Formula; System; Theory; Remark; Result
H in an interstitial position in amorphous In-Ga-Sn-Zn oxide (In:Ga:Sn:Zn = 2:1:1:2); q = +1, H attached to an O that binds Zn at 2.07 Å, In at 2.27 Å and In at 2.27 Å, with the second-nearest O 2.02 Å from H; r²SCAN; "a learned potential made the glass; this method's wavenumbers just missed their lab check"; ν_O-H (harmonic) 3435 cm-1
a-InGaZnO (In:Ga:Zn = 1:2:1); "In atom (bonded to 5 O; 3.75 Å from the defect) at an O vacancy (charge 0; the missing O was bonded to 2 In and 1 Ga; nearest metals Zn at 1.5 Å, Ga at 1.8 Å, In at 2.2 Å, In at 2.4 Å and In at 3.7 Å)"; r²SCAN; "not checked against measurements; a learned potential made the glass; with the core hole its sign may differ"; "initial-state In 1s core-level binding energy shift relative to the In average in the defect-free film 0.09 eV; initial-state In 1s core-level binding energy shift relative to the same atom in the defect-free structure 0.25 eV"